Compound; System; Theory; Remark; Result
O2 on a (2×2)-O overlayer at fcc hollows on Pt(111), θ_O = 1/4 ML; not dissociated, surface concentration 0.94E14 cm-2; vdW-DF2; not checked against measurements; adsorption energy (negative if bound) -0.33 eV
CH3CHCH2 adsorbed on Al/Cu-terminated θ-CuAl2(101); -; r²SCAN+rVV10//rev-vdW-DF2; the same calculation in rev-vdW-DF2 missed its lab check; "adsorption energy (negative if bound) -0.49 eV; formation energy (against CH4(g) and H2(g)) 2.68 eV"
HNMe2 adsorbed on bare Ni(100); coverage 1.04 per nm², intact; vdW-DF2; the same calculation in r2SCAN+rVV10 missed its lab check; adsorption energy (negative if bound) -1.02 eV
NO adsorbed on Ir(100); -; r²SCAN+rVV10//rev-vdW-DF2; the same calculation in rev-vdW-DF2 missed its lab check; "adsorption energy (negative if bound) -2.65 eV; formation energy (against NH3(g), H2O(g) and H2(g)) 1.81 eV"
iPrOH adsorbed on GaN(0001), with NH2 on three in four of the top Ga atoms and NH3 on the rest; not dissociated, surface concentration 0.95E14 cm-2; ωB97M-V//r²SCAN+rVV10; "not checked against measurements; the slab has an unscreened polarization field"; adsorption energy (negative if bound) -0.49 eV
cyclo[CH2CH2CH2CH2CH2CH2] adsorbed on Si-terminated C49-TiSi2(021) (axes a < c < b); -; rev-vdW-DF2; this method missed its lab check; "adsorption energy (negative if bound) -0.40 eV; formation energy (against CH4(g) and H2(g)) 3.41 eV"
adsorbed BH3 on Mo(321) with preadsorbed Cl at 7.2 atoms/nm²; in-plane cell area 1.11 nm²; optB88-vdW//rev-vdW-DF2; "the same calculation in rev-vdW-DF2 missed its lab check on clean surfaces; the layer rearranges into a higher form than its reference, and a lower one may exist"; "adsorption energy (negative if bound) -2.04 eV; change in adsorption energy from the clean surface (positive if weaker) 0.60 eV"
Co(acac)2 adsorbed on Co/Si-terminated CoSi(100) precovered with 1.9 acac per nm²; 1.56 nm² cell, acac: acetylacetonate; rev-vdW-DF2; this method missed its lab check on clean surfaces; adsorption energy (negative if bound) -1.01 eV
NiCl2 adsorbate on delta-Ni2Si(100) indexed with b < a < c, Ni termination, precovered with Si at 13.4 nm⁻²; in-plane cell area 1.05 nm²; RPBE//rev-vdW-DF2; "the same calculation in rev-vdW-DF2 missed its lab check on clean surfaces; the surface itself rearranges; it may split as it lands"; "adsorption energy (negative if bound) -2.48 eV; change in adsorption energy from the clean surface (positive if weaker) 0.26 eV"
SiH2Cl2 adsorbed on Si-terminated CoSi2(111) precovered with 1.8 PF3 per nm²; 1.12 nm² cell; optB88-vdW//rev-vdW-DF2; the same calculation in rev-vdW-DF2 missed its lab check on clean surfaces; "adsorption energy (negative if bound) -0.55 eV; change in adsorption energy from the clean surface (positive if weaker) -0.10 eV"
CH3 adsorbed on Ru/Si-terminated CsCl-type RuSi(110) precovered with 2.1 tmm per nm²; 0.97 nm² cell, tmm: trimethylenemethane; optB88-vdW//rev-vdW-DF2; the same calculation in rev-vdW-DF2 missed its lab check on clean surfaces; "adsorption energy (negative if bound) -1.89 eV; change in adsorption energy from the clean surface (positive if weaker) -0.09 eV"
octafluorocyclobutane adsorbed on bare β-Si3N4(0001); not dissociated, surface concentration 0.67E14 cm-2; rev-vdW-DF2//r²SCAN+rVV10; "not checked against measurements; the surface is metastable, as it has a lower form; at best metastable, as a reacted form is lower in r2SCAN+rVV10"; adsorption energy (negative if bound) -0.43 eV
NbBr5 adsorbed on Si-terminated NbSi2(10-12) precovered with 13.7 Si per nm²; 1.53 nm² cell; r²SCAN+rVV10//rev-vdW-DF2; "the same calculation in rev-vdW-DF2 missed its lab check on clean surfaces; the surface itself rearranges; the layer has a lower arrangement that the search missed"; adsorption energy (negative if bound) -2.24 eV
HBr adsorbed on hydroxylated MgO(111) having 13.1 bridging OH/nm²; not dissociated, surface concentration 1.09E14 cm-2; r²SCAN+rVV10; "not checked against measurements; at best metastable, as a reacted form is lower in r2SCAN+rVV10"; adsorption energy (negative if bound) -0.20 eV
HI adsorbate on the CoAl(110) slab with mixed Al–Co termination and a pre-existing I adlayer of 3.3 atoms/nm²; in-plane cell area 0.91 nm²; optB88-vdW//rev-vdW-DF2; the same calculation in rev-vdW-DF2 missed its lab check on clean surfaces; "adsorption energy (negative if bound) -0.78 eV; change in adsorption energy from the clean surface (positive if weaker) -0.15 eV"
O3 on the dmpd-covered Ru(0001) surface (1.3 dmpd nm⁻²); 1.59 nm² cell, dmpd: 2,4-dimethylpentadienyl; RPBE//rev-vdW-DF2; "the same calculation in rev-vdW-DF2 missed its lab check on clean surfaces; includes a transfer of charge that depends on the cell, and is probably overstated; an adsorbed state may be short-lived; only a state on top of the layer, and a chemisorbed one may have been missed; it may split as it lands"; adsorption energy (negative if bound) -0.50 eV
SiH3Cl adsorbate on Si-terminated Mo3Si(110) bearing 17.7 Mo atoms nm⁻²; in-plane cell area 1.35 nm²; optB88-vdW//rev-vdW-DF2; "the same calculation in rev-vdW-DF2 missed its lab check on clean surfaces; an adsorbed state may be short-lived; it may split as it lands"; adsorption energy (negative if bound) -0.89 eV
B2H6 on hydroxylated wz-ZnO(0001) with 5.6 nm⁻² bridging OH; not dissociated, surface concentration 0.92E14 cm-2; rev-vdW-DF2//r²SCAN+rVV10; "not checked against measurements; the slab has an unscreened polarization field; at best metastable, as a reacted form is lower in r2SCAN+rVV10"; adsorption energy (negative if bound) -0.30 eV
Al(MeCp)Cl2 adsorbed on Al-terminated D023-ZrAl3(110); -; optB88-vdW//rev-vdW-DF2; the same calculation in rev-vdW-DF2 missed its lab check; "adsorption energy (negative if bound) -2.39 eV; formation energy (against Al(s), CH4(g), HCl(g) and H2(g)) 1.48 eV"
SiH2I2 adsorbed on Ni/Si-terminated NiSi(111) precovered with 0.6 iPr-dad per nm²; 1.54 nm² cell, iPr-dad: 1,4-diisopropyl-1,4-diazabutadiene; RPBE//rev-vdW-DF2; "the same calculation in rev-vdW-DF2 missed its lab check on clean surfaces; an adsorbed state may be short-lived"; adsorption energy (negative if bound) -0.59 eV
AlH3(N(CH3)3) adsorbed on Al-terminated γ-TiAl(110) precovered with 8.8 CH3 per nm²; in-plane cell area 1.37 nm²; r²SCAN+rVV10//rev-vdW-DF2; "the same calculation in rev-vdW-DF2 missed its lab check on clean surfaces; the surface itself rearranges; the layer rearranges into a lower form than its reference; it may split as it lands; the search may have missed a lower arrangement of the layer; may include a further rebuilding of the surface; the layer is metastable; the slab's lower magnetic state isn't used"; "adsorption energy (negative if bound) -1.75 eV; change in adsorption energy from the clean surface (positive if weaker) 0.41 eV"
ZrCl4 on α-Al2O3(0001) after chlorination, with terminal Cl at 5.1/nm² and bridging OH at 5.1/nm²; not dissociated, surface concentration 0.73E14 cm-2; r²SCAN+rVV10; not checked against measurements; adsorption energy (negative if bound) -0.40 eV
MoOCl4 on tetragonal MoSi2(112), Si-terminated, precovered with CH3 (6.5 nm⁻²); in-plane cell area 1.24 nm²; optB88-vdW//rev-vdW-DF2; "the same calculation in rev-vdW-DF2 missed its lab check on clean surfaces; the surface itself rearranges; the layer rearranges into a higher form than its reference, and a lower one may exist; an adsorbed state may be short-lived; the layer has a lower arrangement that the search missed; may include a further rebuilding of the surface"; adsorption energy (negative if bound) -1.71 eV
SiMe3Cl adsorbed on AlN(10-10), with one F on each top Al and one H on each top N; not dissociated, surface concentration 1.08E14 cm-2; RPBE-D3//r²SCAN+rVV10; not checked against measurements; adsorption energy (negative if bound) -0.54 eV